{"formula": "cubic Sr2NiMoO6", "xc": "DFT (LDA)", "net magnetic moment μ [μ_B/atom]": 0.20}
{"formula": "Hg2STe", "sg": "P-4m2", "xc": "DFT (PBEsol)", "unit-cell edge length a [Å]": 4.395, "cell length c [Å]": 6.184, "mass density [g/cc]": 7.797, "average nearest-neighbor distance ⟨d_NN⟩ [Å]": 2.643, "shortest Hg–neighbor distance in the first coordination shell [Å]": 2.595, "maximum first-shell Hg–neighbour separation r_max [Å]": 2.785}
{"formula": "Ni3Cu", "sg": "I4/mmm", "case": "-3% uniaxial strain along [110]", "xc": "DFT (PBE)", "net magnetic moment μ [μ_B/atom]": 0.38}
{"formula": "paraelectric LiNbO3", "case": "-3% biaxial strain in the (0001) plane", "observed": "unstrained LiNbO3 (R3c): band gap = 4.0 eV (approximate)", "xc": "mBJ", "theoretical band gap [eV]": 3.47}
{"formula": "Mg1 Pb1 S1 Se1", "sg": "P-6m2", "xc": "DFT (LDA)", "cell volume per atom [Å3/atom]": 30.3}
{"formula": "SnSiO4", "sg": "Cmmm", "case": "+1.8% shear strain between [100] and [001]", "xc": "r²SCAN+D3(BJ)", "theoretical band gap [eV]": 2.58}
{"formula": "Hf1 O6 Pb1 Sr2", "sg": "Fm-3m", "xc": "hybrid DFT (HSE06)", "theoretical band gap [eV]": 3.85}
{"formula": "Co1 Ni2 Si6", "sg": "P-3m1", "case": "+6.75% shear strain between [1-100] and [0001]", "xc": "DFT (PBE)", "near-Fermi-level density of states (DOS, window half-width ≈ 0.2 eV) [states/eV per atom]": 0.224, "strain energy per atom [meV/atom]": 12.25, "shear stress component [GPa]": 4.306}